First-principles data

## Na3Ni2O6Sb (C2/m)
DFT-r2SCAN results
bulk modulus: 120 GPa

## HfGe2O6 (P42/mnm)
r2SCAN+rVV10 results
bulk modulus: 245 GPa